DFT results

Within r2SCAN+rVV10, the 197Au Mössbauer spectrum of AuSbTe [P2_1/c] is found to have a quadrupole splitting (Au) of 3.17 mm/s, a field gradient Vzz (Au) of 29.0 ×10²¹ V/m² and a field gradient's asymmetry (Au) of 0.44.
Within r2SCAN, the 193Ir Mössbauer spectrum of Ti3Ir2Ge3 [P-62m] is found to have a quadrupole splitting (Ir) of 1.50 mm/s, a field gradient Vzz (Ir) of 9.68 ×10²¹ V/m² and a field gradient's asymmetry (Ir) of 0.09.
The 197Au Mössbauer spectrum of LaAu2Ga3 [P6/mmm] was studied in r2SCAN, where its quadrupole splitting (Au) equals -1.42 mm/s, its field gradient Vzz (Au) equals -13.4 ×10²¹ V/m² and its field gradient's asymmetry (Au) equals 0.00.
Within r2SCAN, the 193Ir Mössbauer spectrum of IrPtZn5 [P4/mmm] is found to have a quadrupole splitting (Ir) of 0.16 mm/s.
Within r2SCAN, the 197Au Mössbauer spectrum of MgMnAu2O6 [C2/c] is found to have a quadrupole splitting (Au) of -0.82 mm/s, a field gradient Vzz (Au) of -7.42 ×10²¹ V/m² and a field gradient's asymmetry (Au) of 0.54.
Within r2SCAN, the 197Au Mössbauer spectrum of La2Pt3AuAl4 [P-4m2] is found to have a quadrupole splitting (Au) of 0.21 mm/s, a field gradient Vzz (Au) of 1.93 ×10²¹ V/m² and a field gradient's asymmetry (Au) of 0.00.
Within r2SCAN, the 197Au Mössbauer spectrum of Ag15AuIn4 [P4/mmm] is found to have a quadrupole splitting (Au) of 0.22 mm/s, a field gradient Vzz (Au) of 2.10 ×10²¹ V/m² and a field gradient's asymmetry (Au) of 0.00.
Within r2SCAN, the 193Ir Mössbauer spectrum of Y4Ir2Ag [R-3m] is found to have a quadrupole splitting (Ir) of 0.35 mm/s, a field gradient Vzz (Ir) of 2.24 ×10²¹ V/m² and a field gradient's asymmetry (Ir) of 0.00.
Within r2SCAN, the 193Ir Mössbauer spectrum of PtIrO4 [Cmmm] is found to have a quadrupole splitting (Ir) of 2.82 mm/s, a field gradient Vzz (Ir) of 16.7 ×10²¹ V/m² and a field gradient's asymmetry (Ir) of 0.76.
The 197Au Mössbauer spectrum of Dy5Au2Sb [I4/mcm] was studied in r2SCAN, where its quadrupole splitting (Au) equals -1.84 mm/s, its field gradient Vzz (Au) equals -16.0 ×10²¹ V/m² and its field gradient's asymmetry (Au) equals 0.75.
Within r2SCAN, the 197Au Mössbauer spectrum of Zr2PdAu [Pmc2_1] is found to have a quadrupole splitting (Au) of 2.75 mm/s, a field gradient Vzz (Au) of 25.9 ×10²¹ V/m² and a field gradient's asymmetry (Au) of 0.10.
Within r2SCAN, the 197Au Mössbauer spectrum of AgAuGa [P-6m2] is found to have a quadrupole splitting (Au) of 0.36 mm/s, a field gradient Vzz (Au) of 3.36 ×10²¹ V/m² and a field gradient's asymmetry (Au) of 0.00.
Within r2SCAN, the 197Au Mössbauer spectrum of Y5Mg4Au [P4/mmm] is found to have a quadrupole splitting (Au) of -1.40 mm/s, a field gradient Vzz (Au) of -13.2 ×10²¹ V/m² and a field gradient's asymmetry (Au) of 0.00.
The 197Au Mössbauer spectrum of AuHg3Br [R-3m] was studied in r2SCAN+rVV10, where its quadrupole splitting (Au) equals 2.40 mm/s, its field gradient Vzz (Au) equals 22.7 ×10²¹ V/m² and its field gradient's asymmetry (Au) equals 0.00.
Within r2SCAN, the 193Ir Mössbauer spectrum of Li2IrO4 [C2/m] is found to have a quadrupole splitting (Ir) of -1.58 mm/s, a field gradient Vzz (Ir) of -9.54 ×10²¹ V/m² and a field gradient's asymmetry (Ir) of 0.68.
The 193Ir Mössbauer spectrum of Mg2IrIn3 [P6_3/mmc] was studied in r2SCAN, where its quadrupole splitting (Ir) equals -1.21 mm/s, its field gradient Vzz (Ir) equals -7.86 ×10²¹ V/m² and its field gradient's asymmetry (Ir) equals 0.00.